scandium orthophosphate (P2/c)
functional: r2SCAN
average nearest-neighbor distance at the 6-coordinate P site: 1.732 angstrom